Computed values

PBEsol on HSE06 geometries predicts that a Vac_{Zn}-Mg_{Zn} pair in zinc monoxide (ZnO) (charge 0, spin 1, about C1 symmetry, nucleus: Zn with 4 O at 1.94 to 2.01 Å, 5.31 Å from the atom with the most spin) has a ⁶⁷Zn quadrupolar coupling constant C_Q of 12.4 MHz and an atomic spin population (Voronoi partitioning) of 0.015 electrons.